Computed values

At the PET-OMat-S (machine-learned potential) level, ScWB2 (Amm2) shows a lowest Γ-point phonon frequency excluding acoustic modes (imaginary reported as negative) of 240.0 cm^-1.

According to DFT-PBEsol, Ba3SrGe2O6 (P-3m1) has a lowest Γ-point phonon frequency excluding acoustic modes (imaginary reported as negative) of -107.0 cm^-1, an average high-frequency dielectric constant of 4.570, a static refractive index n(0) averaged over directions of 2.138 and a birefringence (n_e − n_o) of -0.001.

At the vdW-DF2 level, PbSn2S3 (P-3m1) shows a lowest Γ-point phonon frequency excluding acoustic modes (imaginary reported as negative) of -57.79 cm^-1.

At the PET-OMat-S (machine-learned potential) level, ScZr4TiSn4 (P4/m) shows a lowest Γ-point phonon frequency excluding acoustic modes (imaginary reported as negative) of 86.40 cm^-1.

At the DFT-PBEsol level, ordered GeTe0.75Se0.25 (Pm-3m) shows a lowest Γ-point phonon frequency excluding acoustic modes (imaginary reported as negative) of -106.3 cm^-1.

According to DFT-PBEsol, ordered InSe0.5S0.5 (P2/m) has a lowest Γ-point phonon frequency excluding acoustic modes (imaginary reported as negative) of 37.35 cm^-1.

At the SevenNet-l3i5 (machine-learned potential) level, C15 LaNi2 shows a lowest Γ-point phonon frequency excluding acoustic modes (imaginary reported as negative) of 92.97 cm^-1.

At the MACE-MPA-0 (machine-learned potential) level, TiWNbC3 (P3m1) shows a lowest Γ-point phonon frequency excluding acoustic modes (imaginary reported as negative) of 65.38 cm^-1.

At the r²SCAN+D3(BJ) level, triclinic tetrathiafulvalene (C6H4S4) shows a lowest Γ-point phonon frequency excluding acoustic modes (imaginary reported as negative) of 22.47 cm^-1.

At the hybrid DFT (HSE06) level, Sc3O (P63/mcm) shows a lowest Γ-point phonon frequency excluding acoustic modes (imaginary reported as negative) of 158.8 cm^-1.

At the DFT-PBEsol level, Zr2FeGaC (P4/mmm) (remark: not the ground state) shows a lowest Γ-point phonon frequency excluding acoustic modes (imaginary reported as negative) of 61.28 cm^-1.

According to PET-OMat-S (machine-learned potential), VCo3B2 (P6/mmm) has a lowest Γ-point phonon frequency excluding acoustic modes (imaginary reported as negative) of -49.77 cm^-1.

At the DFT-PBEsol level, Mg2Cd2S3Te (R3m) shows a lowest Γ-point phonon frequency excluding acoustic modes (imaginary reported as negative) of 31.67 cm^-1.

According to DFT (r2SCAN), Mg3PN3 (P63/mmc) has a lowest Γ-point phonon frequency excluding acoustic modes (imaginary reported as negative) of -478.7 cm^-1.

According to PET-MAD-S 1.6 (machine-learned potential), La2Mg5Si3 (P4mm) has a lowest Γ-point phonon frequency excluding acoustic modes (imaginary reported as negative) of 68.39 cm^-1.

According to MACE-MPA-0 (machine-learned potential), NbAl5 (R32) has a lowest Γ-point phonon frequency excluding acoustic modes (imaginary reported as negative) of 155.6 cm^-1.

According to DFT-PBEsol, Cr4MgGa (P4/nmm) (remark: not the ground state; doubtful) has a lowest Γ-point phonon frequency excluding acoustic modes (imaginary reported as negative) of 67.60 cm^-1.

According to MACE-MPA-0 (machine-learned potential), AgMnTiSe4 (Imma) has a lowest Γ-point phonon frequency excluding acoustic modes (imaginary reported as negative) of 34.79 cm^-1.

At the CHGNet 0.3.0 (machine-learned potential) level, ScCr2AlO6 (R3) shows a lowest Γ-point phonon frequency excluding acoustic modes (imaginary reported as negative) of 182.5 cm^-1.

According to SevenNet-0 (machine-learned potential), Hf2Ni4ZnAl (P-3m1) has a lowest Γ-point phonon frequency excluding acoustic modes (imaginary reported as negative) of 68.17 cm^-1.

According to SevenNet-l3i5 (machine-learned potential), ZrTe3Se (Ama2) has a lowest Γ-point phonon frequency excluding acoustic modes (imaginary reported as negative) of 44.45 cm^-1.

At the DFT (LDA) level, CaLaSe2 (P4/mmm) shows a lowest Γ-point phonon frequency excluding acoustic modes (imaginary reported as negative) of 81.13 cm^-1.

According to DFT-PBEsol, AgCuZn4 (C2/m) has a lowest Γ-point phonon frequency excluding acoustic modes (imaginary reported as negative) of 86.05 cm^-1.

At the SevenNet-l3i5 (machine-learned potential) level, HfZr2TiN2 (Pm) shows a lowest Γ-point phonon frequency excluding acoustic modes (imaginary reported as negative) of 35.75 cm^-1.

At the DFT-PBEsol level, TiPt2Al (P4/mmm) ((001) biaxial strain, ε = -1%) shows a lowest Γ-point phonon frequency excluding acoustic modes (imaginary reported as negative) of 79.40 cm^-1.

According to hybrid DFT (HSE06), Cr6AlP (Pm-3) has a lowest Γ-point phonon frequency excluding acoustic modes (imaginary reported as negative) of 193.2 cm^-1.

According to r²SCAN+D3(BJ), C26H16 (P-1) (at p = 1 GPa) has a lowest Γ-point phonon frequency excluding acoustic modes (imaginary reported as negative) of 55.86 cm^-1.

According to DFT (r2SCAN), TiSi (Cmmm) (+0.5% uniaxial strain along [001]) has a lowest Γ-point phonon frequency excluding acoustic modes (imaginary reported as negative) of 147.0 cm^-1.

At the DFT-PBEsol level, La4Zn3 (R-3) shows a lowest Γ-point phonon frequency excluding acoustic modes (imaginary reported as negative) of -37.34 cm^-1.

At the PET-MAD-S 1.6 (machine-learned potential) level, Sn2Ge11Si (R3m) shows a lowest Γ-point phonon frequency excluding acoustic modes (imaginary reported as negative) of 25.86 cm^-1.

At the MACE-MPA-0 (machine-learned potential) level, Sr3MnN3 (Cmcm) shows a lowest Γ-point phonon frequency excluding acoustic modes (imaginary reported as negative) of 60.40 cm^-1.

According to SevenNet-l3i5 (machine-learned potential), Hf3Ga2 (P4/mbm) has a lowest Γ-point phonon frequency excluding acoustic modes (imaginary reported as negative) of 65.14 cm^-1.